| Compound | Symmetry | observed | Method | Result |
|---|---|---|---|---|
| L10 MnGa | P4/mmm | - | r2SCAN meta-GGA | real permittivity ε′ at 633 nm 4.1; imaginary part of the dielectric function at 633 nm 17 |
| BN | P63/mmc | - | r2SCAN+rVV10 | electron mass m* in the basal (ab) plane 0.42 mₑ; me* along c 0.81 mₑ |
| Ga3Rh2La3 | C2/m | - | r2SCAN meta-GGA | optical reflectivity R at 450 nm 49 %; optical reflectivity R at 550 nm 54 %; optical reflectivity R at 633 nm 57 %; optical reflectivity R at 650 nm 58 % |
| Ni4Co2Sr3P6 | Immm | - | r2SCAN meta-GGA | computed Eg 0.00 eV |
| Pu3BiNa4S8 | R-3m | - | r2SCAN shifted to the HSE06 gap | long-wavelength refractive index 2.32; high-frequency dielectric constant 5.39; refractive index at 589 nm 2.46; Δn (long-wavelength limit) 0.235; birefringence at a wavelength of 589 nm 0.322; optical absorption edge at 1 μm⁻¹ (direct transitions only) 2.66 eV |
| K2Cr2O7 | P-1 | cohesive energy = 4777.4 kJ/mol (enthalpy of atomisation at 298 K), density = 2.676 g/cm³ (α, triclinic) | r2SCAN meta-GGA | E_hull 0.0 meV atom⁻¹; cohesive energy 4.63 eV atom⁻¹; crystallographic density Dx 2.71 g cm⁻³ |
| IrRhWV | I-4m2 | - | r2SCAN meta-GGA | dNN(V–Ir) 2.71 Å; dNN(V–Rh) 2.71 Å; dNN(W–Rh) 2.71 Å |
| Ba2CsBr5 | P21/c | - | r2SCAN+rVV10 shifted to the HSE06 gap | long-wavelength refractive index 1.80; high-frequency dielectric constant 3.23; refractive index at 589 nm 1.83; Δn (long-wavelength limit) 0.011; birefringence at a wavelength of 589 nm 0.011; constringence 35 |
| LiK5O2S | P4/mmm | - | r2SCAN + SOC | r²SCAN energy gap with spin-orbit interaction 1.63 eV |
| Zr5MgSb3 | P63/mcm | - | r2SCAN meta-GGA | D(EF) with spin-orbit interaction 0.48 per eV per atom |
| ordered HfGa1.5Al1.5 | Pmmm | - | r2SCAN meta-GGA | L* 76; redness (a*) 5; yellowness (b*) -2; chroma in the CIE L*a*b* colour space 5 |
| Ag3IrY4 | P4/mmm | - | r2SCAN meta-GGA | real permittivity ε′ at 633 nm -3.6; imaginary part of the dielectric function at 633 nm 7.9 |
| AgCd3Hf3F20 | P63/m | - | HSE06 hybrid DFT | size of the largest magnetic moment inside any silver atomic sphere 0.60 μB |
| ordered PtGe0.75Si0.25 | Pm | - | r2SCAN meta-GGA | elastic stiffness constant C44 78.9 GPa; elastic stiffness constant C55 88.0 GPa; elastic stiffness constant C66 53.3 GPa; elastic stiffness constant C15 2.7 GPa; elastic stiffness constant C25 2.1 GPa; elastic stiffness constant C35 -6.1 GPa |
| Th5NiSe4 | I4/m | - | r2SCAN+rVV10 | bare intraband plasma frequency ħω_p 2.64 eV; minimum Drude plasma frequency over polarization directions 2.26 eV; energy of the lowest-lying plasmon 13.54 eV; Q_LSP (−ε′/ε″) at 633 nm 0.50; solar absorptance αs (opaque) 46 %; T_vis of a 10 nm film 51 % |
| C19H15NO2S | P-1 | - | HSE06 hybrid DFT | computed Eg 2.93 eV |